Calculated properties

* CrAu5 [C2/m], -1% uniaxial strain along [001]: DFT (PBEsol) magnetization M 0.00 μB/atom
* Sn2GeTeSe3 [P1, #1], ordered, space group P1, 42% unlike pairs: BEEF-vdW (remark: doubtful: it includes the strain energy of another functional's geometry) relative energy E_rel (reference: Cm ordering) -2.983 meV atom⁻¹
* TiRuPt2Si5 [P3m1], +0.75% uniaxial strain along [0001]: DFT (r2SCAN) mean atomic volume 15.9 Å³/atom
* UCo2Ge2 [I4/mmm, #139], +2.4% equibiaxial strain in (001): DFT (PBEsol) (remark: without LO-TO splitting) highest Γ-point phonon frequency 295 cm-1
* MgBi [P63/mmc]: vdW-DF-C09 Fermi velocity averaged over the Fermi surface 7.000 10⁵ m/s
* Cs2MgCoAg2S4 [C222, #21]: DFT (PBEsol) (remark: doubtful) harmonic average of the effective mass of holes over crystal directions 3.129 m0
* LiCrSe2 [R-3m, #166]: MS2 calculated bandgap energy 1.33 eV
* RbCoO6Br [P312, #149]: DFT (PBEsol) (remark: without LO-TO splitting) highest Γ-point phonon frequency 687 cm-1